Simulation summary

Compound & System & Functional & Remark & Thermochemical threshold energy at 0 K [eV] \\
\hline
the gas-phase dissociative ionization e⁻ + WCpH2 → WH2 + Cp⁺ + 2 e⁻ & - & PBE0-D3(BJ)//ωB97X-D3(BJ) & not checked against measurements; a ground state's spin is unsure & 12.41 \\
the gas-phase dissociative electron attachment e⁻ + RhCp(PF3) → Rh(PF3)⁻ + Cp & - & r²SCAN-D4//ωB97X-D3(BJ) & not checked against measurements; a ground state's spin is unsure & 1.47 \\
the gas-phase dissociative ionization e⁻ + SnH(OMe)2 → Sn(OMe)2 + H⁺ + 2 e⁻ & - & CCSD(T)//ωB97X-D3(BJ) & not checked against measurements & 14.46 \\
gas-phase dissociative ionization e⁻ + ZnMe(NEtMe) → Zn(NEtMe) + CH3⁺ + 2 e⁻ & - & r²SCAN-D4//ωB97X-D3(BJ) & not checked against measurements & 13.20 \\
Au⁺ production in the gas phase through e⁻ + AuS → Au⁺ + S + 2e⁻ & - & ωB97M-V//ωB97X-D3(BJ) & not checked against measurements; includes a large, rough spin-orbit shift & 11.56 \\
gas-phase dissociative ionization e⁻ + Ir(iPr-amd)(CO) → Ir(iPr-amd)⁺ + CO + 2 e⁻ & iPr-amd: N,N'-diisopropylacetamidinato & r²SCAN-D4//ωB97X-D3(BJ) & not checked against measurements & 9.26 \\
NbBr⁻ + O dissociation channel of electron attachment to an isolated NbOBr molecule & - & r²SCAN-D4//ωB97X-D3(BJ) & not checked against measurements; a ground state's spin is unsure & 6.28 \\
gas-phase ion-pair formation e⁻ + Ir(acac)(cod) → Ir(acac)⁻ + cod⁺ + e⁻ & acac: acetylacetonato, cod: 1,5-cyclooctadiene & ωB97M-V//ωB97X-D3(BJ) & not checked against measurements; a ground state's spin is unsure & 12.85 \\
dissociative attachment process e + TiCl$_{3}$I → Cl⁻ + TiCl$_{2}$I in the gas phase & - & B2GP-PLYP-D3(BJ)//ωB97X-D3(BJ) & not checked against measurements & 0.59 \\
the gas-phase dissociative electron attachment e⁻ + SnI → Sn + I⁻ & - & ωB97M-V//ωB97X-D3(BJ) & not checked against measurements; an atom's spin-orbit lowering may be too small & -0.26 \\
the gas-phase dissociative electron attachment e⁻ + C2H3Cl → CHCl⁻ + CH2 & parent molecule: chloroethylene & r²SCAN-D4//ωB97X-D3(BJ) & not checked against measurements & 5.42 \\
gas-phase dissociative electron attachment e⁻ + GeCl(OMe) → GeCl⁻ + OCH3 & - & B2GP-PLYP-D3(BJ)//ωB97X-D3(BJ) & not checked against measurements & 2.74 \\